We ran r2SCAN on CoPd2Ag (space group R-3m) and found that its mean Bader basin volume (Co) is 11.5 Å³, its mean Bader basin volume (Pd) is 15.8 Å³ and its mean Bader basin volume (Ag) is 15.5 Å³.